Calculated properties

1. ReMoP2 [P63/mmc]: PET-OMat-S (machine-learned potential) Voigt–Reuss–Hill shear modulus 116.7 GPa, Young's modulus (Voigt–Reuss–Hill average) 299.3 GPa, elastic stiffness constant C11 304.7 GPa, elastic stiffness constant C12 165.9 GPa, elastic stiffness constant C13 174.0 GPa, elastic stiffness constant C33 472.2 GPa
2. ordered IrIn0.2Al0.8 [P4/mmm]: PET-OMAD-S (machine-learned potential) Voigt–Reuss–Hill shear modulus 92.04 GPa, Young's modulus (Voigt–Reuss–Hill average) 241.2 GPa, elastic stiffness constant C11 354.7 GPa, elastic stiffness constant C12 130.7 GPa, elastic stiffness constant C13 169.7 GPa, elastic stiffness constant C33 266.3 GPa
3. Cu7Ag [Fm-3m], on the lattice of Pd7Ag: DFT (PBEsol) (remark: doubtful) Voigt–Reuss–Hill shear modulus 27.84 GPa, Young's modulus (Voigt–Reuss–Hill average) 69.22 GPa, elastic stiffness constant C44 38.62 GPa, polycrystalline Poisson's ratio ν (Hill average) 0.243, v_L (polycrystal) 3.251 km/s, polycrystalline shear wave velocity 1.893 km/s
4. AgK5O2Se [P4/mmm]: DFT (PBEsol) Voigt–Reuss–Hill shear modulus 11.85 GPa, Young's modulus (Voigt–Reuss–Hill average) 30.81 GPa, elastic stiffness constant C11 47.66 GPa, elastic stiffness constant C12 7.92 GPa, elastic stiffness constant C13 15.42 GPa
5. In4SiS3 [P2/c]: PET-OMAD-S (machine-learned potential) Voigt–Reuss–Hill shear modulus 25.04 GPa, Young's modulus (Voigt–Reuss–Hill average) 66.16 GPa, highest zone-center phonon frequency of the computed cell 286.0 cm-1, total energy with respect to the I4/mmm-ordered phase 10.53 meV atom⁻¹, polycrystalline Poisson's ratio ν (Hill average) 0.321, v_L (polycrystal) 4.103 km/s
6. Cu3LiNa2C6 [R32]: PET-OMat-S+D3(BJ) (machine-learned potential) Voigt–Reuss–Hill shear modulus 19.13 GPa, Young's modulus (Voigt–Reuss–Hill average) 49.43 GPa, elastic stiffness constant C11 37.90 GPa, elastic stiffness constant C12 20.68 GPa, elastic stiffness constant C13 -6.64 GPa, elastic stiffness constant C33 384.6 GPa
7. Al4Ir2Fe [P4/mmm]: MACE-MPA-0 (machine-learned potential) Voigt–Reuss–Hill shear modulus 98.99 GPa, Young's modulus (Voigt–Reuss–Hill average) 251.8 GPa, highest zone-center phonon frequency of the computed cell 428.6 cm-1, total energy with respect to the I4/mmm-ordered phase -19.64 meV atom⁻¹, polycrystalline Poisson's ratio ν (Hill average) 0.272, v_L (polycrystal) 5.921 km/s
8. Ru2PtCu4Al3 [P3m1]: MACE-MPA-0 (machine-learned potential) Voigt–Reuss–Hill shear modulus 32.07 GPa, Young's modulus (Voigt–Reuss–Hill average) 89.27 GPa, elastic stiffness constant C11 192.3 GPa, elastic stiffness constant C12 134.7 GPa, elastic stiffness constant C13 83.66 GPa, elastic stiffness constant C33 247.1 GPa
9. Ca7Sb3O2 [I4/mmm], cell parameters taken from Ca7Bi3O2: MACE-MPA-0 (machine-learned potential) Voigt–Reuss–Hill shear modulus 27.56 GPa, Young's modulus (Voigt–Reuss–Hill average) 66.60 GPa, elastic stiffness constant C11 75.46 GPa, elastic stiffness constant C12 24.42 GPa, elastic stiffness constant C13 22.20 GPa, elastic stiffness constant C33 57.40 GPa
10. Si4CSn3 [R3m]: SevenNet-0 (machine-learned potential) Voigt–Reuss–Hill shear modulus 10.43 GPa, Young's modulus (Voigt–Reuss–Hill average) 29.42 GPa, elastic stiffness constant C11 54.39 GPa, elastic stiffness constant C12 46.74 GPa, elastic stiffness constant C13 51.24 GPa, elastic stiffness constant C33 125.5 GPa
11. Tl3RbI4 [Cmmm]: AM05 Voigt–Reuss–Hill shear modulus 5.89 GPa, Young's modulus (Voigt–Reuss–Hill average) 15.43 GPa, polycrystalline Poisson's ratio ν (Hill average) 0.310, v_L (polycrystal) 1.964 km/s, polycrystalline shear wave velocity 1.030 km/s
12. AlY6N7 [I4/mmm]: PET-OMat-S (machine-learned potential) Voigt–Reuss–Hill shear modulus 116.5 GPa, Young's modulus (Voigt–Reuss–Hill average) 278.3 GPa, elastic stiffness constant C11 308.7 GPa, elastic stiffness constant C12 60.07 GPa, elastic stiffness constant C13 82.40 GPa, elastic stiffness constant C33 296.4 GPa
13. Fe2NbMg [Fm-3m]: DFT (PBEsol) (remark: doubtful: the cell is unstable against strain in DFT) Voigt–Reuss–Hill shear modulus 87.53 GPa, Young's modulus (Voigt–Reuss–Hill average) 225.1 GPa, elastic stiffness constant C11 283.6 GPa, elastic stiffness constant C12 120.7 GPa, elastic stiffness constant C44 91.83 GPa, polycrystalline Poisson's ratio ν (Hill average) 0.286
14. MnRhCoGe [F-43m]: PET-OMat-S (machine-learned potential) Voigt–Reuss–Hill shear modulus 65.52 GPa, Young's modulus (Voigt–Reuss–Hill average) 175.3 GPa, elastic stiffness constant C11 231.6 GPa, elastic stiffness constant C12 155.1 GPa, elastic stiffness constant C44 93.93 GPa, polycrystalline Poisson's ratio ν (Hill average) 0.338
15. CO2 [P42/mnm], at 4 gigapascals: DFT-LDA Voigt–Reuss–Hill shear modulus 14.63 GPa, Young's modulus (Voigt–Reuss–Hill average) 39.07 GPa, elastic stiffness constant C11 44.77 GPa, elastic stiffness constant C12 36.19 GPa, elastic stiffness constant C13 34.42 GPa; vs measured: CO2 (solid, Pa-3) at ambient pressure: Young's modulus = 13.12 GPa (80 K)
16. ordered In0.2Sc0.8N [I4/m]: PET-MAD-S 1.6 (machine-learned potential) Voigt–Reuss–Hill shear modulus 140.8 GPa, Young's modulus (Voigt–Reuss–Hill average) 337.8 GPa, elastic stiffness constant C11 359.6 GPa, elastic stiffness constant C12 100.2 GPa, elastic stiffness constant C13 103.3 GPa, elastic stiffness constant C33 352.9 GPa
17. NiCo4RhIr2 [P4/mmm]: r2SCAN meta-GGA (remark: doubtful) Voigt–Reuss–Hill shear modulus 103.2 GPa, Young's modulus (Voigt–Reuss–Hill average) 269.6 GPa, elastic stiffness constant C11 313.4 GPa, elastic stiffness constant C12 170.3 GPa, elastic stiffness constant C13 201.1 GPa, elastic stiffness constant C33 313.9 GPa
18. PdCo3V2 [C2]: PET-OMat-S (machine-learned potential) Voigt–Reuss–Hill shear modulus 56.76 GPa, Young's modulus (Voigt–Reuss–Hill average) 154.0 GPa, polycrystalline Poisson's ratio ν (Hill average) 0.356, v_L (polycrystal) 5.401 km/s, polycrystalline shear wave velocity 2.551 km/s, Debye temperature from elastic constants 371.1 K
19. Mo5Ta2 [I4/mmm]: EAM (force field) Voigt–Reuss–Hill shear modulus 103.6 GPa, Young's modulus (Voigt–Reuss–Hill average) 272.0 GPa, elastic stiffness constant C11 373.1 GPa, elastic stiffness constant C12 175.8 GPa, elastic stiffness constant C13 174.7 GPa, elastic stiffness constant C33 383.2 GPa
20. CoTeBr [P3m1]: vdW-DF2 Voigt–Reuss–Hill shear modulus 12.52 GPa, Young's modulus (Voigt–Reuss–Hill average) 32.48 GPa, elastic stiffness constant C11 86.85 GPa, elastic stiffness constant C12 26.42 GPa, elastic stiffness constant C13 10.76 GPa
21. OsSbP [Pmn21]: DFT (PBEsol) Voigt–Reuss–Hill shear modulus 117.3 GPa, Young's modulus (Voigt–Reuss–Hill average) 288.6 GPa, polycrystalline Poisson's ratio ν (Hill average) 0.230, v_L (polycrystal) 5.602 km/s, polycrystalline shear wave velocity 3.316 km/s
22. CdNi4Y [F-43m]: PET-OMat-S (machine-learned potential) Voigt–Reuss–Hill shear modulus 62.50 GPa, Young's modulus (Voigt–Reuss–Hill average) 161.7 GPa, elastic stiffness constant C11 197.1 GPa, elastic stiffness constant C12 97.67 GPa, elastic stiffness constant C44 72.82 GPa, polycrystalline Poisson's ratio ν (Hill average) 0.294
23. V2Al [I4/mmm]: PET-OMat-S (machine-learned potential) Voigt–Reuss–Hill shear modulus 72.07 GPa, Young's modulus (Voigt–Reuss–Hill average) 186.3 GPa, elastic stiffness constant C11 223.7 GPa, elastic stiffness constant C12 157.5 GPa, elastic stiffness constant C13 97.88 GPa, elastic stiffness constant C33 206.1 GPa
24. Ga5Ru2Ba [Immm]: SevenNet-l3i5 (machine-learned potential) (remark: doubtful: it relaxed to a cell whose proportions differ from the given one's by over 8%) Voigt–Reuss–Hill shear modulus 10.10 GPa, Young's modulus (Voigt–Reuss–Hill average) 26.75 GPa, polycrystalline Poisson's ratio ν (Hill average) 0.324, v_L (polycrystal) 2.466 km/s, polycrystalline shear wave velocity 1.258 km/s, Debye temperature from elastic constants 148.9 K